First-principles data

PBEsol run on TiPt6Si4 (space group P-6m2) finished: elastic stiffness c33 = 286.1 GPa, elastic stiffness c44 = 47.59 GPa, Hill-averaged Poisson ratio = 0.398, longitudinal wave velocity of the polycrystalline aggregate = 4.607 km s⁻¹, speed of sound (shear waves, polycrystal) = 1.895 km s⁻¹, Debye temperature from elastic wave velocities = 259.8 K
PBEsol run on tetragonal intermetallic WNbMoAl (space group P4mm) finished: elastic stiffness c33 = 260.1 GPa, elastic stiffness c44 = 86.37 GPa, directionally averaged bare plasma frequency = 4.372 eV, ħω_p,ab = 4.299 eV, unscreened plasma frequency along c = 4.516 eV, (ρλ)_avg over directions = 9.410 10⁻¹⁶ Ω m²
PBEsol run on trigonal rubidium lithium zirconium fluoride RbLiZrF₆ (space group P312) finished: elastic stiffness c33 = 33.16 GPa, elastic stiffness c44 = 11.71 GPa, Hill-averaged Poisson ratio = 0.303, longitudinal wave velocity of the polycrystalline aggregate = 3.507 km s⁻¹, speed of sound (shear waves, polycrystal) = 1.865 km s⁻¹, Debye temperature from elastic wave velocities = 240.4 K
PBEsol run on SrRh2B2N (space group I4/mmm) finished: elastic stiffness c33 = 339.6 GPa, elastic stiffness c44 = 76.15 GPa, directionally averaged bare plasma frequency = 4.688 eV, ħω_p,ab = 5.476 eV, unscreened plasma frequency along c = 2.442 eV, (ρλ)_avg over directions = 15.18 10⁻¹⁶ Ω m²
PBEsol run on tetragonal Na₂Mg₂AsBi (space group P4mm) finished: elastic stiffness c33 = 54.97 GPa, elastic stiffness c44 = 13.74 GPa, Hill-averaged Poisson ratio = 0.257, longitudinal wave velocity of the polycrystalline aggregate = 3.598 km s⁻¹, speed of sound (shear waves, polycrystal) = 2.057 km s⁻¹, Debye temperature from elastic wave velocities = 231.0 K
PBEsol run on Pd5InSb (space group P4/mmm) finished: elastic stiffness c33 = 202.1 GPa, elastic stiffness c44 = 79.90 GPa, Hill-averaged Poisson ratio = 0.348, longitudinal wave velocity of the polycrystalline aggregate = 4.634 km s⁻¹, speed of sound (shear waves, polycrystal) = 2.239 km s⁻¹, Debye temperature from elastic wave velocities = 291.9 K
PBEsol run on NaCuC2 (space group P4/mmm) finished: elastic stiffness c33 = 458.7 GPa, elastic stiffness c44 = 3.20 GPa, Hill-averaged Poisson ratio = 0.287
PBEsol run on Cs3ClBr2 (space group P-3m1) finished: elastic stiffness c33 = 17.79 GPa, elastic stiffness c44 = 10.15 GPa, Hill-averaged Poisson ratio = 0.303, longitudinal wave velocity of the polycrystalline aggregate = 2.406 km s⁻¹, speed of sound (shear waves, polycrystal) = 1.280 km s⁻¹, Debye temperature from elastic wave velocities = 119.9 K
PBEsol run on tetragonal intermetallic IrAgCu₆ (space group P4/mmm) finished: elastic stiffness c33 = 218.3 GPa, elastic stiffness c44 = 92.37 GPa, Hill-averaged Poisson ratio = 0.354, longitudinal wave velocity of the polycrystalline aggregate = 4.741 km s⁻¹, speed of sound (shear waves, polycrystal) = 2.254 km s⁻¹, Debye temperature from elastic wave velocities = 326.1 K
PBEsol run on tetragonal intermetallic ZrCr₅Ga₂ (space group P4̄m2) finished: elastic stiffness c33 = 339.1 GPa, elastic stiffness c44 = 74.78 GPa, Hill-averaged Poisson ratio = 0.281, longitudinal wave velocity of the polycrystalline aggregate = 6.249 km s⁻¹, speed of sound (shear waves, polycrystal) = 3.450 km s⁻¹, Debye temperature from elastic wave velocities = 486.1 K
PBEsol run on rhombohedral barium cadmium germanide Ba₂Cd₃Ge (space group R3̄m) finished: elastic stiffness c33 = 61.72 GPa, elastic stiffness c44 = 22.23 GPa, Hill-averaged Poisson ratio = 0.285, longitudinal wave velocity of the polycrystalline aggregate = 3.148 km s⁻¹, speed of sound (shear waves, polycrystal) = 1.727 km s⁻¹, Debye temperature from elastic wave velocities = 191.0 K
PBEsol run on tetragonal calcium lanthanum tin oxide CaLa₂SnO (space group P4/mmm) finished: elastic stiffness c33 = 104.4 GPa, elastic stiffness c44 = 46.54 GPa, directionally averaged bare plasma frequency = 3.849 eV, ħω_p,ab = 3.835 eV, unscreened plasma frequency along c = 3.877 eV, (ρλ)_avg over directions = 14.02 10⁻¹⁶ Ω m²
PBEsol run on tetragonal yttrium copper oxide Y₂CuO₂ (space group I4/mmm) finished: elastic stiffness c33 = 131.9 GPa, elastic stiffness c44 = 10.43 GPa, Hill-averaged Poisson ratio = 0.341
PBEsol run on trigonal ordered Hf₀.₅Ti₁.₅GaN (space group P3m1) finished: elastic stiffness c33 = 296.6 GPa, elastic stiffness c44 = 126.7 GPa, Hill-averaged Poisson ratio = 0.223, longitudinal wave velocity of the polycrystalline aggregate = 6.498 km s⁻¹, speed of sound (shear waves, polycrystal) = 3.880 km s⁻¹, Debye temperature from elastic wave velocities = 539.4 K
PBEsol run on Nb4AlC2P (space group P-6m2) finished: elastic stiffness c33 = 317.8 GPa, elastic stiffness c44 = 171.3 GPa, Hill-averaged Poisson ratio = 0.237, longitudinal wave velocity of the polycrystalline aggregate = 7.446 km s⁻¹, speed of sound (shear waves, polycrystal) = 4.374 km s⁻¹, Debye temperature from elastic wave velocities = 600.8 K
HSE06 run on tetragonal strontium scandium antimonide SrScSb (space group I4/mmm) finished: elastic stiffness c33 = 90.36 GPa, elastic stiffness c44 = 24.58 GPa, Hill-averaged Poisson ratio = 0.252, longitudinal wave velocity of the polycrystalline aggregate = 4.246 km s⁻¹, speed of sound (shear waves, polycrystal) = 2.444 km s⁻¹, Debye temperature from elastic wave velocities = 259.3 K